First-principles data

Q: What does r2SCAN meta-GGA give for interstitial H in a-InGaZnO4 at a reduced density of 5.53 g/cm³ (charge: -1, H–In bonds: 1.86 Å and 2.34 Å, nearest O to H: 2.83 Å) (remark: a learned potential made the glass; this method's wavenumbers just missed their lab check)?
A: The largest harmonic wavenumber of the hydrogen vibrations is 1324 cm-1 and the q_Bader(H) is -0.48 e.